Simulation summary

Formula & Case & Method & Remark & Enthalpy of mixing from the two-dimensional end members MoPBr and WPBr of the same structure type [meV per atom] \\
\hline
Br2 Mo1 P2 W1 & ultrathin sheet & HSE06 & doubtful: it includes the strain energy of another functional's geometry & -3.312 \\